Relaxed structures from a DFT study of Sb on Si's site at the Frank partial of vacancy type in Si (Fd-3m)

They can include metastable forms and reference structures, such as a clean host or a free molecule. Learned potentials proposed many of the starting structures, and made any amorphous part.

The defect in the dipole's cell (SbSi615, charge +1), relaxed in r2SCAN:
616
Lattice="21.269 -20.057 -2.2998 19.0102 20.057 1.6686 0 0 15.3992" pbc="T T T"
Si 31.866 -7.053 -0.556
Si 34.048 -6.061 -0.585
Si 34.068 -3.67 -0.6
Si 29.583 -3.188 -0.594
Si 36.298 -2.794 -0.619
Si 23.004 -13.382 -0.36
Si 23.03 -11.031 -0.365
Si 29.718 -10.595 -0.447
Si 25.259 -10.161 -0.394
Si 25.286 -7.803 -0.394
Si 20.735 -7.298 -0.357
Si 27.477 -6.806 -0.432
Si 20.723 -4.992 -0.352
Si 27.495 -4.433 -0.417
Si 22.923 -4.215 -0.36
Si 18.587 -1.135 -0.365
Si 18.451 -17.276 -0.334
Si 20.723 -16.521 -0.345
Si 20.748 -14.171 -0.339
Si 16.191 -13.319 -0.3
Si 16.202 -10.957 -0.293
Si 18.484 -10.34 -0.328
Si 18.496 -8.022 -0.336
Si 14.019 -6.88 -0.293
Si 14.034 -4.546 -0.329
Si 16.338 -4.169 -0.344
Si 22.74 -1.936 -0.288
Si 11.761 -9.71 -0.192
Si 11.73 -7.323 -0.162
Si 24.845 -1.111 -0.209
Si 7.36 -6.051 -0.084
Si 24.822 1.156 -0.116
Si 7.395 -3.634 -0.043
Si 9.664 -2.884 -0.047
Si 2.828 -0.381 0.043
Si 27.099 1.399 0.048
Si 7.315 0.441 0.13
Si 9.55 -0.346 0.241
Si 30.737 0.361 1.102
Si 32.971 -0.436 1.196
Si 30.743 -3.904 1.334
Si 32.919 -2.875 1.31
Si 13.174 -1.367 1.276
Si 39.722 -0.381 1.309
Si 37.481 0.397 1.291
Si 30.726 -6.331 1.374
Si 15.451 -1.137 1.433
Si 30.624 2.913 1.378
Si 32.894 3.66 1.372
Si 32.926 6.08 1.411
Si 26.375 -13.255 1.537
Si 26.4 -10.879 1.525
Si 28.581 -9.881 1.485
Si 28.616 -7.493 1.481
Si 24.123 -7.138 1.538
Si 26.305 -3.86 1.532
Si 15.427 1.128 1.529
Si 28.547 7.371 1.5
Si 28.521 9.754 1.523
Si 21.871 -17.286 1.578
Si 24.127 -16.487 1.57
Si 17.324 -14.123 1.616
Si 24.147 -14.124 1.561
Si 19.602 -13.421 1.59
Si 19.626 -11.083 1.591
Si 21.88 -10.315 1.565
Si 15.11 -10.095 1.64
Si 21.896 -7.983 1.563
Si 15.106 -7.75 1.626
Si 17.395 -7.243 1.592
Si 17.414 -4.945 1.582
Si 24.117 -4.81 1.554
Si 19.631 -4.227 1.576
Si 12.965 -3.654 1.594
Si 19.597 -1.921 1.569
Si 21.738 -1.148 1.633
Si 17.534 1.95 1.604
Si 26.262 6.909 1.616
Si 21.802 10.359 1.65
Si 24.082 10.981 1.616
Si 24.097 13.343 1.624
Si 12.837 -10.644 1.713
Si 26.062 -1.572 1.714
Si 21.688 1.152 1.682
Si 17.356 4.229 1.679
Si 23.939 4.19 1.663
Si 12.775 4.423 1.738
Si 26.242 4.575 1.654
Si 19.556 5.007 1.669
Si 19.548 7.313 1.676
Si 14.994 7.806 1.714
Si 21.786 8.041 1.656
Si 15.028 10.165 1.715
Si 17.255 11.041 1.686
Si 17.287 13.393 1.683
Si 19.542 14.186 1.662
Si 19.572 16.536 1.669
Si 21.844 17.292 1.661
Si 8.414 -6.993 1.826
Si 10.658 -6.367 1.788
Si 10.662 -3.949 1.836
Si 23.828 1.92 1.787
Si 12.804 6.8 1.753
Si 10.569 10.598 1.766
Si 3.982 -3.552 1.911
Si 6.252 -2.801 1.899
Si 4.001 2.802 1.944
Si 10.694 3.148 1.932
Si 6.235 3.662 1.935
Si 6.245 6.056 1.909
Si 8.423 7.057 1.877
Si 6.2 -0.388 2.029
Si 27.677 0.133 2.021
Si 3.965 0.409 1.98
Si 10.567 0.682 2.222
Si 29.712 -0.672 2.956
Si 12.604 -0.117 3.143
Si 34.09 0.403 3.145
Si 34.057 -3.656 3.239
Si 29.588 -3.143 3.24
Si 36.29 -2.791 3.229
Si 36.327 -0.396 3.193
Si 31.869 -7.058 3.296
Si 34.044 -6.052 3.262
Si 34.038 2.818 3.277
Si 36.308 3.57 3.264
Si 29.618 3.976 3.342
Si 29.718 -10.596 3.403
Si 27.48 -6.795 3.416
Si 27.506 -4.416 3.43
Si 16.444 -1.901 3.379
Si 29.625 6.398 3.388
Si 31.869 7.024 3.352
Si 18.447 -17.277 3.512
Si 20.72 -16.522 3.504
Si 20.747 -14.172 3.51
Si 23.003 -13.382 3.489
Si 16.189 -13.322 3.548
Si 23.031 -11.03 3.484
Si 18.483 -10.341 3.521
Si 25.259 -10.158 3.455
Si 18.496 -8.023 3.514
Si 25.289 -7.799 3.455
Si 20.735 -7.299 3.493
Si 20.723 -4.992 3.497
Si 14.033 -4.548 3.521
Si 16.337 -4.171 3.505
Si 22.923 -4.216 3.488
Si 18.585 -1.136 3.483
Si 18.534 1.164 3.534
Si 14.22 1.584 3.45
Si 25.174 7.776 3.546
Si 25.173 10.12 3.533
Si 27.444 10.677 3.465
Si 16.201 -10.959 3.556
Si 14.018 -6.882 3.556
Si 22.744 -1.937 3.559
Si 24.851 -1.114 3.633
Si 20.674 1.938 3.595
Si 27.315 3.675 3.574
Si 13.974 3.869 3.639
Si 20.647 4.243 3.591
Si 16.162 4.82 3.614
Si 22.863 4.965 3.587
Si 16.161 7.147 3.631
Si 22.886 7.262 3.577
Si 18.386 7.995 3.606
Si 18.406 10.327 3.606
Si 13.888 10.881 3.647
Si 20.659 11.099 3.58
Si 13.918 13.256 3.638
Si 20.687 13.437 3.582
Si 16.144 14.133 3.611
Si 22.963 14.142 3.558
Si 16.169 16.496 3.607
Si 18.425 17.299 3.598
Si 11.76 -9.714 3.655
Si 11.729 -7.326 3.687
Si 24.826 1.151 3.729
Si 11.669 7.494 3.69
Si 11.707 9.883 3.685
Si 7.36 -6.05 3.765
Si 7.395 -3.633 3.807
Si 9.664 -2.884 3.802
Si 9.563 6.325 3.8
Si 2.83 -0.381 3.895
Si 0.586 0.394 3.873
Si 27.103 1.386 3.886
Si 7.37 2.877 3.863
Si 9.55 3.894 3.85
Si 7.316 0.441 3.979
Si 9.55 -0.346 4.09
Si 30.74 0.365 4.921
Si 32.972 -0.43 5.043
Si 13.174 -1.367 5.126
Si 37.464 0.395 5.13
Si 30.724 -6.323 5.218
Si 30.738 -3.891 5.168
Si 32.918 -2.868 5.158
Si 39.712 -0.38 5.154
Si 30.622 2.906 5.22
Si 32.891 3.655 5.217
Si 28.581 -9.879 5.333
Si 28.617 -7.489 5.328
Si 15.451 -1.137 5.283
Si 32.925 6.075 5.258
Si 28.552 7.354 5.337
Si 21.87 -17.286 5.426
Si 24.127 -16.487 5.419
Si 24.147 -14.124 5.41
Si 19.601 -13.421 5.439
Si 26.375 -13.254 5.386
Si 19.626 -11.083 5.44
Si 26.4 -10.878 5.374
Si 21.88 -10.315 5.414
Si 21.896 -7.983 5.412
Si 17.395 -7.243 5.441
Si 24.123 -7.137 5.387
Si 17.413 -4.946 5.431
Si 24.117 -4.81 5.402
Si 19.63 -4.227 5.425
Si 26.306 -3.86 5.377
Si 12.965 -3.655 5.444
Si 19.595 -1.922 5.416
Si 15.427 1.128 5.38
Si 28.522 9.743 5.368
Si 17.324 -14.123 5.464
Si 15.11 -10.095 5.488
Si 15.106 -7.751 5.476
Si 21.735 -1.149 5.476
Si 21.685 1.151 5.528
Si 17.535 1.95 5.456
Si 17.356 4.228 5.529
Si 23.941 4.188 5.51
Si 26.245 4.571 5.496
Si 19.556 5.006 5.52
Si 26.264 6.905 5.463
Si 19.548 7.313 5.526
Si 21.786 8.04 5.506
Si 21.802 10.358 5.5
Si 17.256 11.041 5.536
Si 24.082 10.981 5.466
Si 24.097 13.342 5.475
Si 17.288 13.393 5.533
Si 19.542 14.186 5.512
Si 19.573 16.536 5.52
Si 21.844 17.292 5.511
Si 12.837 -10.645 5.562
Si 10.658 -6.368 5.636
Si 26.059 -1.574 5.562
Si 23.824 1.919 5.628
Si 12.775 4.422 5.588
Si 12.804 6.8 5.602
Si 14.995 7.805 5.564
Si 15.029 10.164 5.565
Si 10.57 10.595 5.618
Si 8.414 -6.994 5.673
Si 10.662 -3.949 5.685
Si 6.252 -2.801 5.749
Si 8.423 7.056 5.727
Si 3.983 -3.552 5.76
Si 3.968 0.409 5.83
Si 4.001 2.802 5.794
Si 10.694 3.147 5.782
Si 6.236 3.662 5.785
Si 6.245 6.056 5.759
Si 6.202 -0.388 5.879
Si 27.675 0.13 5.862
Si 10.567 0.682 6.072
Si 29.715 -0.674 6.773
Si 36.328 -0.397 7.042
Si 12.604 -0.118 6.994
Si 34.092 0.403 6.993
Si 31.868 -7.058 7.138
Si 34.044 -6.052 7.11
Si 34.056 -3.656 7.084
Si 29.588 -3.143 7.081
Si 36.29 -2.791 7.078
Si 34.038 2.818 7.122
Si 36.308 3.57 7.112
Si 16.446 -1.901 7.229
Si 29.618 3.975 7.183
Si 29.625 6.397 7.235
Si 31.869 7.022 7.198
Si 23.004 -13.382 7.338
Si 23.031 -11.03 7.334
Si 29.718 -10.596 7.251
Si 25.26 -10.158 7.304
Si 25.289 -7.799 7.304
Si 20.734 -7.299 7.342
Si 27.48 -6.794 7.264
Si 20.721 -4.993 7.346
Si 27.506 -4.416 7.276
Si 22.92 -4.217 7.335
Si 18.587 -1.136 7.333
Si 14.22 1.584 7.3
Si 27.444 10.676 7.308
Si 18.45 -17.276 7.36
Si 20.722 -16.521 7.353
Si 20.748 -14.171 7.359
Si 16.19 -13.32 7.397
Si 16.201 -10.958 7.405
Si 18.483 -10.341 7.37
Si 18.495 -8.023 7.363
Si 14.018 -6.88 7.406
Si 14.033 -4.547 7.37
Si 16.338 -4.17 7.355
Si 22.733 -1.939 7.404
Si 18.539 1.163 7.385
Si 20.68 1.936 7.447
Si 27.314 3.68 7.421
Si 20.649 4.242 7.441
Si 22.866 4.962 7.435
Si 22.887 7.26 7.427
Si 25.175 7.773 7.393
Si 25.173 10.118 7.382
Si 20.659 11.098 7.43
Si 20.687 13.437 7.432
Si 22.963 14.142 7.408
Si 18.422 17.3 7.446
Si 11.76 -9.711 7.503
Si 11.729 -7.324 7.536
Si 24.837 -1.114 7.472
Si 13.973 3.87 7.489
Si 16.162 4.82 7.464
Si 16.161 7.146 7.481
Si 11.67 7.492 7.54
Si 18.387 7.995 7.456
Si 11.709 9.88 7.535
Si 18.407 10.327 7.456
Si 13.887 10.884 7.495
Si 13.916 13.26 7.483
Si 16.142 14.135 7.46
Si 16.165 16.498 7.453
Si 7.361 -6.051 7.615
Si 24.813 1.152 7.572
Si 7.395 -3.634 7.657
Si 9.664 -2.884 7.652
Si 2.829 -0.381 7.741
Si 0.585 0.394 7.715
Si 27.088 1.392 7.713
Si 7.37 2.876 7.713
Si 9.55 3.894 7.7
Si 9.563 6.324 7.65
Si 7.316 0.441 7.83
Si 9.55 -0.346 7.94
Si 30.748 0.364 8.732
Si 32.977 -0.437 8.891
Si 30.742 -3.905 9.003
Si 32.92 -2.875 9.007
Si 13.175 -1.367 8.976
Si 39.721 -0.38 9
Si 37.479 0.397 8.97
Si 30.726 -6.333 9.063
Si 15.453 -1.137 9.133
Si 30.624 2.913 9.064
Si 32.894 3.658 9.062
Si 32.925 6.079 9.106
Si 26.375 -13.255 9.236
Si 26.4 -10.879 9.223
Si 28.58 -9.881 9.182
Si 28.615 -7.493 9.175
Si 24.121 -7.139 9.236
Si 26.3 -3.863 9.222
Si 15.428 1.128 9.23
Si 28.547 7.369 9.175
Si 28.521 9.753 9.214
Si 21.87 -17.286 9.276
Si 24.127 -16.487 9.268
Si 17.327 -14.119 9.313
Si 24.147 -14.124 9.26
Si 19.604 -13.42 9.289
Si 19.627 -11.081 9.29
Si 21.881 -10.315 9.263
Si 15.112 -10.091 9.338
Si 21.895 -7.983 9.262
Si 15.107 -7.747 9.325
Si 17.396 -7.241 9.291
Si 17.414 -4.944 9.281
Si 24.112 -4.812 9.251
Si 19.631 -4.227 9.275
Si 12.965 -3.654 9.294
Si 19.597 -1.921 9.267
Si 21.738 -1.149 9.329
Si 17.535 1.95 9.305
Si 26.246 4.569 9.346
Si 26.263 6.905 9.313
Si 21.802 10.358 9.349
Si 24.083 10.981 9.315
Si 24.098 13.342 9.324
Si 12.838 -10.638 9.411
Si 26.025 -1.581 9.407
Si 21.692 1.151 9.382
Si 17.357 4.228 9.379
Si 23.942 4.187 9.361
Si 12.775 4.422 9.438
Si 19.556 5.006 9.369
Si 19.548 7.312 9.376
Si 14.994 7.806 9.413
Si 21.786 8.04 9.355
Si 15.029 10.164 9.413
Si 17.256 11.041 9.385
Si 17.288 13.393 9.381
Si 19.542 14.186 9.361
Si 19.572 16.536 9.367
Si 21.844 17.292 9.36
Si 8.415 -6.994 9.523
Si 10.659 -6.367 9.486
Si 10.662 -3.949 9.535
Si 23.835 1.916 9.485
Si 12.804 6.799 9.453
Si 10.57 10.595 9.465
Si 3.982 -3.552 9.61
Si 6.252 -2.801 9.599
Si 4 2.802 9.643
Si 10.694 3.147 9.632
Si 6.235 3.662 9.634
Si 6.245 6.056 9.609
Si 8.423 7.056 9.576
Si 6.2 -0.388 9.729
Si 27.619 0.136 9.685
Si 3.965 0.409 9.679
Si 10.567 0.682 9.922
Si 29.638 -0.772 10.462
Si 12.604 -0.118 10.843
Si 34.124 0.408 10.821
Si 34.067 -3.668 10.925
Si 29.574 -3.197 10.921
Si 36.297 -2.793 10.925
Si 36.353 -0.397 10.883
Si 31.867 -7.054 10.991
Si 34.048 -6.061 10.957
Si 34.043 2.825 10.969
Si 36.314 3.572 10.962
Si 29.602 4.024 11.002
Si 31.871 7.031 11.045
Si 29.718 -10.596 11.101
Si 27.475 -6.807 11.113
Si 27.486 -4.434 11.125
Si 16.447 -1.9 11.079
Si 29.618 6.434 11.078
Si 18.45 -17.275 11.212
Si 20.722 -16.521 11.204
Si 20.748 -14.171 11.209
Si 23.003 -13.383 11.188
Si 16.204 -13.306 11.248
Si 23.03 -11.031 11.184
Si 18.488 -10.335 11.221
Si 25.258 -10.162 11.154
Si 18.498 -8.018 11.213
Si 25.284 -7.804 11.154
Si 20.736 -7.297 11.192
Si 20.723 -4.991 11.197
Si 14.034 -4.546 11.22
Si 16.338 -4.169 11.205
Si 22.923 -4.216 11.187
Si 18.588 -1.136 11.184
Si 18.538 1.164 11.234
Si 14.22 1.584 11.15
Si 25.175 7.775 11.242
Si 25.173 10.12 11.232
Si 27.445 10.676 11.159
Si 16.206 -10.947 11.256
Si 14.019 -6.88 11.256
Si 22.733 -1.938 11.261
Si 24.838 -1.116 11.336
Si 20.679 1.937 11.296
Si 27.311 3.672 11.274
Si 13.974 3.869 11.338
Si 20.649 4.242 11.29
Si 16.162 4.82 11.314
Si 22.865 4.963 11.284
Si 16.161 7.147 11.33
Si 22.887 7.261 11.276
Si 18.387 7.995 11.305
Si 18.407 10.327 11.305
Si 13.887 10.882 11.343
Si 20.659 11.099 11.279
Si 13.918 13.257 11.329
Si 20.687 13.437 11.282
Si 16.144 14.134 11.309
Si 22.963 14.142 11.257
Si 16.168 16.497 11.299
Si 18.425 17.3 11.294
Si 11.761 -9.711 11.355
Si 11.729 -7.324 11.386
Si 24.833 1.15 11.432
Si 11.669 7.493 11.39
Si 11.707 9.883 11.385
Si 7.361 -6.051 11.465
Si 7.395 -3.634 11.507
Si 9.664 -2.884 11.502
Si 9.563 6.325 11.5
Si 2.828 -0.381 11.592
Si 0.582 0.394 11.568
Si 27.116 1.375 11.585
Si 7.369 2.877 11.563
Si 9.55 3.894 11.55
Si 7.315 0.441 11.679
Si 9.549 -0.346 11.79
Sb 30.745 0.408 12.59
Si 13.175 -1.366 12.825
Si 33.156 -0.497 12.758
Si 37.472 0.397 12.831
Si 30.725 -6.322 12.917
Si 30.735 -3.884 12.87
Si 32.944 -2.912 12.86
Si 39.717 -0.379 12.854
Si 30.635 3.154 12.939
Si 32.94 3.696 12.92
Si 28.581 -9.88 13.033
Si 28.615 -7.49 13.027
Si 15.452 -1.137 12.983
Si 32.938 6.111 12.959
Si 28.547 7.367 13.037
Si 21.87 -17.286 13.127
Si 24.127 -16.487 13.119
Si 24.147 -14.124 13.11
Si 19.605 -13.419 13.14
Si 26.375 -13.255 13.086
Si 19.627 -11.081 13.141
Si 26.4 -10.878 13.074
Si 21.881 -10.315 13.114
Si 21.895 -7.983 13.113
Si 17.397 -7.241 13.142
Si 24.122 -7.14 13.088
Si 17.414 -4.943 13.131
Si 24.114 -4.813 13.103
Si 19.632 -4.226 13.126
Si 26.304 -3.868 13.081
Si 12.965 -3.654 13.144
Si 19.597 -1.921 13.119
Si 15.428 1.128 13.08
Si 28.521 9.753 13.068
Si 17.328 -14.118 13.166
Si 15.113 -10.09 13.19
Si 15.107 -7.746 13.176
Si 21.737 -1.148 13.183
Si 21.692 1.152 13.23
Si 17.535 1.95 13.155
Si 17.357 4.229 13.228
Si 23.94 4.189 13.211
Si 26.244 4.574 13.194
Si 19.556 5.007 13.219
Si 26.261 6.909 13.162
Si 19.548 7.313 13.225
Si 21.786 8.041 13.205
Si 21.802 10.359 13.199
Si 17.255 11.041 13.235
Si 24.083 10.981 13.165
Si 24.097 13.343 13.174
Si 17.287 13.393 13.231
Si 19.542 14.186 13.211
Si 19.572 16.537 13.218
Si 21.844 17.292 13.21
Si 12.839 -10.635 13.264
Si 10.659 -6.367 13.337
Si 26.038 -1.585 13.266
Si 23.834 1.919 13.333
Si 12.775 4.423 13.288
Si 12.804 6.8 13.302
Si 14.994 7.807 13.263
Si 15.028 10.165 13.263
Si 10.569 10.597 13.317
Si 8.415 -6.993 13.374
Si 10.662 -3.949 13.385
Si 6.252 -2.801 13.449
Si 8.423 7.057 13.426
Si 3.982 -3.552 13.46
Si 3.965 0.409 13.529
Si 4 2.802 13.493
Si 10.694 3.147 13.482
Si 6.235 3.662 13.484
Si 6.245 6.056 13.459
Si 6.2 -0.388 13.579
Si 27.639 0.121 13.59
Si 10.566 0.682 13.771
Si 29.612 -0.728 14.618
Si 12.603 -0.118 14.693
Si 34.131 0.411 14.73
Si 36.356 -0.399 14.755
Si 34.047 2.828 14.834
Si 36.317 3.574 14.814
Si 16.446 -1.9 14.929
Si 29.602 4.031 14.936
Si 29.621 6.44 14.949
Si 31.874 7.035 14.906
Si 14.219 1.584 14.999
Si 27.445 10.677 15.012
Si 18.539 1.164 15.083
Si 20.68 1.937 15.146
Si 27.303 3.688 15.126
Si 20.648 4.243 15.14
Si 22.865 4.964 15.136
Si 22.886 7.262 15.127
Si 25.174 7.775 15.094
Si 25.173 10.119 15.082
Si 20.659 11.099 15.129
Si 20.687 13.438 15.132
Si 22.963 14.142 15.107
Si 18.424 17.3 15.146
Si 13.974 3.87 15.188
Si 16.162 4.821 15.163
Si 16.161 7.147 15.18
Si 11.669 7.494 15.24
Si 18.386 7.996 15.155
Si 11.707 9.883 15.235
Si 18.406 10.328 15.155
Si 13.887 10.883 15.194
Si 13.918 13.259 15.183
Si 16.143 14.134 15.16
Si 16.168 16.497 15.153
Si 9.563 6.325 15.35
Si 0.583 0.394 15.419
Si 7.369 2.877 15.412
Si 9.55 3.894 15.4
